First-principles data

We ran r2SCAN+rVV10 with HSE06 band edges on TiO2(110) (P4_2/mnm) deposited on tetragonal HfO2(100) and found that its VBO (film relative to the substrate) is 0.517 eV and its CBO (film relative to the substrate) is -2.41 eV.

We ran r2SCAN+rVV10 with HSE06 band edges on orthorhombic FeP2(010) deposited on orthorhombic RuAl2(111), coincidence cell 3 and found that its VBO (film relative to the substrate) is -1.43 eV and its CBO (film relative to the substrate) is -0.408 eV.

When cubic InAs(110) deposited on orthorhombic MgB4(101), coincidence cell 2 is calculated with r2SCAN+rVV10 with HSE06 band edges, the VBO (film relative to the substrate) is -0.806 eV and the CBO (film relative to the substrate) is -1.19 eV.

We ran r2SCAN+rVV10 with HSE06 band edges on tetragonal HgCdTe2(001) [zincblende (100)] deposited on cubic Si(111), coincidence cell 3 and found that its VBO (film relative to the substrate) is 0.149 eV and its CBO (film relative to the substrate) is -0.534 eV.

We ran r2SCAN+rVV10 with HSE06 band edges on tetragonal K2PdCl4(001) deposited on cubic KCl(100) and found that its VBO (film relative to the substrate) is 0.898 eV and its CBO (film relative to the substrate) is -2.65 eV.

When monoclinic TiS3(10-1) deposited on cubic CaF2(111) is calculated with r2SCAN+rVV10 with HSE06 band edges, the VBO (film relative to the substrate) is 4.57 eV and the CBO (film relative to the substrate) is -3.84 eV.

We ran r2SCAN+rVV10 with HSE06 band edges on R-3m TlErS2(0001) on P-62m CaAgP(0001) (remark: 4f levels left out) and found that its VBO (film relative to the substrate) is -1.32 eV and its CBO (film relative to the substrate) is 0.353 eV.

We ran r2SCAN+rVV10 with HSE06 band edges on cubic LiZnN(110) deposited on cubic Si(111) and found that its VBO (film relative to the substrate) is -1.27 eV and its CBO (film relative to the substrate) is -0.490 eV.

When tetragonal La2O2Te(103) deposited on cubic DyNiSb(110) is calculated with r2SCAN+rVV10 with HSE06 band edges (remark: 4f levels left out), the VBO (film relative to the substrate) is -0.997 eV and the CBO (film relative to the substrate) is 1.19 eV.

We ran r2SCAN+rVV10 with HSE06 band edges on orthorhombic ZrO2(110) deposited on monoclinic MgWO4(110) and found that its VBO (film relative to the substrate) is 0.483 eV and its CBO (film relative to the substrate) is 1.17 eV.

We ran r2SCAN+rVV10 with HSE06 band edges on C2/c GdNbO4(010) on R-3m Bi2GeTe4(0001) (remark: 4f levels left out) and found that its VBO (film relative to the substrate) is -2.94 eV and its CBO (film relative to the substrate) is 1.90 eV.

We ran r2SCAN+rVV10 with HSE06 band edges on tetragonal MgF2(100) deposited on orthorhombic La3TaO7(001) and found that its VBO (film relative to the substrate) is -3.38 eV and its CBO (film relative to the substrate) is 1.32 eV.